[vdW-DF2] cubic GaSb, (001) biaxial strain, ε = +4.5%: energy relative to the unstrained cell = 20.32 meV/atom, mean in-plane stress, positive in tension = 2.010 GPa
[PET-OMAD-S (machine-learned potential)] CdHgSSe in R3m, ε = +2.4% along [0001], all other strain components zero: energy relative to the unstrained cell = 4.035 meV/atom, uniaxial stress, positive in tension = 1.998 GPa
[PET-OMAD-S (machine-learned potential)] CuZnS₂ in Pmc2₁, uniaxial strain ∥ [100]: -0.75%: energy relative to the unstrained cell = 0.172 meV/atom, uniaxial stress, positive in tension = -0.404 GPa
[DFT (PBE)] Ge₅SiN₈ in F-43m, (111) biaxial strain, ε = +1%: energy relative to the unstrained cell = 3.331 meV/atom, mean in-plane stress, positive in tension = 5.474 GPa
[GFN1-xTB (tight binding)] Sn₄GeSi₃ in R3m, (0001) biaxial strain, ε = +0.5%: energy relative to the unstrained cell = 0.123 meV/atom, mean in-plane stress, positive in tension = 0.295 GPa
[MACE-MPA-0+D3(BJ) (machine-learned potential)] BiSb₃SeTe₅ in R3m, (0001) biaxial strain, ε = +2%: energy relative to the unstrained cell = 4.150 meV/atom, mean in-plane stress, positive in tension = 1.051 GPa
[SevenNet-l3i5 (machine-learned potential)] MoCo2Al in Fm-3m, -3% uniaxial strain along [001]: energy relative to the unstrained cell = -1.894 meV/atom, uniaxial stress, positive in tension = 1.438 GPa
[DFT (PBEsol)] In₃GaPAs₃ in R3m, uniaxial strain ∥ [11-20]: +1.5%: energy relative to the unstrained cell = 1.134 meV/atom, uniaxial stress, positive in tension = 1.052 GPa
[DFT (PBE)] ZnO in F-43m, -1% biaxial strain in the (111) plane: energy relative to the unstrained cell = 1.803 meV/atom, mean in-plane stress, positive in tension = -2.361 GPa
[PBE+D3(BJ)] WMoSe3Te in P3m1, +2% biaxial strain in the (0001) plane, other dimensions held: energy relative to the unstrained cell = 10.14 meV/atom, mean in-plane stress, positive in tension = 3.944 GPa
[PET-OMAD-S (machine-learned potential)] spinel ZnSc₂O₄, (001) biaxial strain, ε = -2%: energy relative to the unstrained cell = 7.038 meV/atom, mean in-plane stress, positive in tension = -4.853 GPa
[PET-OMAD-S (machine-learned potential)] ScAl₃C₃ in P6₃/mmc, (0001) biaxial strain, ε = +1.5%: energy relative to the unstrained cell = 6.811 meV/atom, mean in-plane stress, positive in tension = 6.115 GPa
[DFT (PBEsol)] Ta in Im-3m, (110) biaxial strain, ε = +3% (remark: doubtful): energy relative to the unstrained cell = 26.35 meV/atom
[rev-vdW-DF2] Ge₂BiSbTe₅ in R3m, (0001)-plane biaxial strain: +1.6%, cell clamped out of plane: energy relative to the unstrained cell = 3.733 meV/atom, mean in-plane stress, positive in tension = 1.323 GPa
[r2SCAN meta-GGA] YSc2InN4 in I-4m2, +1.5% biaxial strain in the (001) plane, other dimensions held: energy relative to the unstrained cell = 7.483 meV/atom, mean in-plane stress, positive in tension = 6.088 GPa
[DFT (PBEsol)] Mg₂AsO₅ in Pnnm, ε = -3% along [010], all other strain components zero: energy relative to the unstrained cell = 4.413 meV/atom, uniaxial stress, positive in tension = -3.170 GPa
[SevenNet-0 (machine-learned potential)] SrHf₇ in Pmm2, (001) biaxial strain, ε = +2.25% (remark: doubtful: it relaxed to a cell whose proportions differ from the given one's by over 8%): energy relative to the unstrained cell = 6.029 meV/atom, mean in-plane stress, positive in tension = 1.795 GPa
[PET-OMat-S (machine-learned potential)] CaMgH₄ in P2₁/m, (010) biaxial strain, ε = -0.75%: energy relative to the unstrained cell = 0.316 meV/atom, mean in-plane stress, positive in tension = -0.608 GPa
[PET-MAD-S 1.6+D3(BJ) (machine-learned potential)] W₂SSe₃ in P-6m2, ε = -3% along [11-20], all other strain components zero: energy relative to the unstrained cell = 12.15 meV/atom, uniaxial stress, positive in tension = -6.624 GPa
[DFT (PBE)] ScInN₂ in P3m1, (0001)-plane biaxial strain: +3.6%, cell clamped out of plane: energy relative to the unstrained cell = 35.77 meV/atom, mean in-plane stress, positive in tension = 9.789 GPa
[SevenNet-0 (machine-learned potential)] WTe₂, freestanding sheet, biaxial strain ε∥ = +1.5%: energy relative to the unstrained cell = 5.329 meV/atom, mean in-plane stress, positive in tension = 1.505 N/m
[SevenNet-0 (machine-learned potential)] Ti2TaVSi4 in Pmm2, +1.5% biaxial strain in the (001) plane, other dimensions held (remark: doubtful: it relaxed to a cell whose proportions differ from the given one's by over 8%): energy relative to the unstrained cell = 9.331 meV/atom, mean in-plane stress, positive in tension = 6.130 GPa
[PET-MAD-S 1.6 (machine-learned potential)] Ge4Si3 in R3m, -3.6% biaxial strain in the (0001) plane, other dimensions held: energy relative to the unstrained cell = 36.83 meV/atom, mean in-plane stress, positive in tension = -8.265 GPa
[DFT (PBEsol)] AgIn in P-6m2, (0001) biaxial strain, ε = +3% (remark: doubtful): energy relative to the unstrained cell = 10.76 meV/atom